Simulation summary

Crystal; Space group; Method; Near-Fermi-level density of states (DOS, window half-width ≈ 0.4 eV) [states/eV per atom]
Sn3TeSe3; P21/m; HSE; 0.288